Computed values

r²SCAN+rVV10 gives Cs6OSe2 (space group Fm-3m) a net magnetization of 0.00 μB/atom. PBEsol gives CuAu2 (space group I4/mmm) a net magnetization of 0.00 μB/atom. r2SCAN predicts that CuScSe2 (space group C2/m) has a net magnetization of 0.00 μB/atom. r2SCAN gives Li2RhH3 (space group Immm) a net magnetization of 0.00 μB/atom. HSE06+D3 predicts that GaSI (space group Pca2_1) has a net magnetization of 0.00 μB/atom. r²SCAN+rVV10 gives Y2PPo (space group R-3m) a net magnetization of 0.00 μB/atom. PBE predicts that PtAl (space group P-6m2) has a net magnetization of 0.00 μB/atom. r2SCAN predicts that Hf2Ni2AlSb (space group R3m) has a net magnetization of 0.00 μB/atom. r2SCAN predicts that Y2Pd6B (space group P4/mmm) has a net magnetization of 0.00 μB/atom. PBEsol gives Li3PdGa (space group R3m) a net magnetization of 0.00 μB/atom. r²SCAN+rVV10 predicts that AgTi2Si2N5 (space group P-3m1) has a net magnetization of 0.00 μB/atom. r2SCAN predicts that Hg24Pb17Se11 (space group Cm) has a net magnetization of 0.00 μB/atom. r²SCAN+rVV10 gives InMo3Te3 (space group P6_3/m) a net magnetization of 0.00 μB/atom. optB86b-vdW predicts that AsTeI (space group P3m1) has a net magnetization of 0.00 μB/atom. r²SCAN+rVV10 predicts that ordered InTe0.25Se0.75 (space group P3m1) has a net magnetization of 0.00 μB/atom. r²SCAN+rVV10 gives K3GaBr4 (space group Pm-3m) a net magnetization of 0.00 μB/atom. r2SCAN gives TlSb(PO4)2 (space group P-3) a net magnetization of 0.00 μB/atom. r2SCAN gives CaCuAl (space group P-6m2) a net magnetization of 0.00 μB/atom. PBEsol predicts that YPd3H (space group P6_3/mmc) has a net magnetization of 0.00 μB/atom. r²SCAN+rVV10 predicts that HfSb2S5 (space group C2/m) has a net magnetization of 0.00 μB/atom. r2SCAN gives LiZnGa (space group Cmcm) a net magnetization of 0.00 μB/atom. r2SCAN gives NiPt4InP (space group P4/mmm) a net magnetization of 0.00 μB/atom. r²SCAN+rVV10 gives CsNa2Bi (space group Pmmn) a net magnetization of 0.00 μB/atom. r²SCAN+rVV10 predicts that CaGeP2S6 (space group R3) has a net magnetization of 0.00 μB/atom. r²SCAN+rVV10 predicts that KRh2Sb2 (space group I4/mmm) has a net magnetization of 0.00 μB/atom. r²SCAN+rVV10 predicts that RaSrAs2 (space group P6_3/mmc) has a net magnetization of 0.00 μB/atom. r²SCAN+rVV10 predicts that Li(H2Se)(SeH) (space group C2/m) has a net magnetization of 0.00 μB/atom. r2SCAN gives TiAs (space group P6_3/mmc) a net magnetization of 0.00 μB/atom. r2SCAN predicts that NaC4N3 (space group R-3c) has a net magnetization of 0.00 μB/atom. r2SCAN predicts that Cs2SnP2 (space group Ibam) has a net magnetization of 0.00 μB/atom. r²SCAN+rVV10 gives BiPtCl (space group P4/nmm) a net magnetization of 0.00 μB/atom. r²SCAN+rVV10 gives NaBr2Cl (space group P4/mmm) a net magnetization of 0.00 μB/atom.